Task: estimate the r²SCAN result for pyrochlore Tc2Dy2O7.
Answer: electron effective mass 5.00 electron masses